Computed values

With DFT-r2SCAN, we obtain for PbZr3O8 in I-42m, #121 an average on-site force constant of Pb of 357 N/m, an average on-site force constant of Zr of 299 N/m and an average on-site force constant of O of 201 N/m.